Calculated properties

1. Sr5IrAu (space group C2/c), 193Ir Mössbauer spectrum: r2SCAN meta-GGA quadrupole splitting (Ir) 0.67 mm/s, field gradient Vzz (Ir) 3.77 ×10²¹ V/m², field gradient's asymmetry (Ir) 0.96
2. AgCrHfS4 (space group Cm, #8): r2SCAN+SOC orbital moments (spins along b, Cr) -0.019 μB, orbital moments (spins along [1 0 0.28], Cr) -0.019 μB
3. Pd4Pt (space group I4/m): r2SCAN+SOC magnetic anisotropy constant -7.35 MJ/m³, magnetic anisotropy energy -0.69 meV per magnetic atom
4. Ag (001) coating on α-silicon nitride-type Si3N4 (10−10): r2SCAN+rVV10 with HSE06 band edges electron barrier 3.79 eV